| Formula | Case | Functional | Remark | C_Q (e²qQ/h) of ⁶⁷Zn [MHz] | η$_Q$ |
|---|---|---|---|---|---|
| amorphous InGaZnO4 | Zn atom (with a share of the trapped electrons; neighbours O at 2.05, 2.07 and 2.09 Å; nearest metal Ga at 2.49 Å; 3.54 Å from the defect) at an O vacancy (charge 0; the missing O was bonded to 2 Ga and 1 Zn; nearest metals Ga at 2.3 Å, Zn at 2.7 Å, Ga at 3.1 Å, Ga at 3.2 Å and Zn at 3.5 Å) | r2SCAN | such values missed their lab check; a learned potential made the glass; includes a lasting rearrangement of the glass; the sign means little, as η is near 1 | -20.4 | 0.97 |